DFT results

According to GGA-PBEsol, a slab model of the (100) surface of Fe1 Ni8 Pt2 (≈12-Å-thick layer with the outermost Pt substituted by Co, indices in the ordered crystal's lattice basis) has a work function φ of 4.5 eV.
According to HSE, the (110) face of La4 Mg3 Sc1 (space group P4/mmm, tetragonal) (t_film = 8.2 Å) (remark: doubtful: the cells may differ in a second way, such as a distortion that only some of them made, so their differences needn't come from the stated change) has a work function φ of 3.1 eV.
At the HSE level, the (001) face of S5 Sn4 (space group I4/m, tetragonal) (t_film = 11.1 Å) shows a work function φ of 4.7 eV.
According to GGA-PBEsol, a slab model of the (110) surface of In3 Zr5 (~8 Å thick ({101} of the parent tetragonal lattice), outermost In replaced by Sn) has a work function φ of 4.1 eV.
At the GGA-PBEsol level, the (100) face of Ba1 Mn1 P1 (space group P4/nmm, tetragonal) (t_film = 7.5 Å) shows a work function φ of 2.9 eV.
At the HSE12s level, the (110) face of La1 Mg5 Sr4 (space group P4/mmm, tetragonal) (t_film = 11.5 Å) shows a work function φ of 2.8 eV.
At the HISS level, the (101̄1) face of Ni2 Se1 Y2 (space group R3̄m, rhombohedral) (t_film = 13.4 Å) shows a work function φ of 2.9 eV.
At the SCAN level, the (110) face of Al1 Au1 Li1 Sc1 (space group F4̄3m, cubic) (t_film = 9.0 Å) shows a work function φ of 3.1 eV.